Simulation summary

Within r²SCAN + T-matrix and Boltzmann transport, a bismuth dopant on a silicon site in 4H-silicon carbide [P6₃mc, No. 186] (4H polytype, hexagonal (h) Si site, charge +1, no free-carrier scattering, 1e20 defects/cm³, averaged over directions) (remark: this method missed its lab check on dopants that give free carriers; the defect's scattering is probably a little low) is found to have a phonon thermal conductivity at 200 K of 178 W/m·K, a phonon thermal conductivity at 400 K of 109 W/m·K and a phonon thermal conductivity at 600 K of 80.2 W/m·K.